Calculated properties

rutile SnO$_{2}$ (P4$_{2}$/mnm), Hg$_{Sn}$, charge 0, spin 1, about D2h symmetry, nucleus: Sn with 6 O at 2.06 to 2.07 Å, 5.73 Å from the atom with the most spin, mean of 8 alike
functional: r2SCAN on HSE06 geometries
remark: the isotropic part lacks core polarization
isotropic ¹¹⁹Sn hyperfine coupling constant A$_{iso}$: 7.06 MHz
anisotropic part (A∥ − a)/2 of the ¹¹⁹Sn hyperfine interaction: -0.18 MHz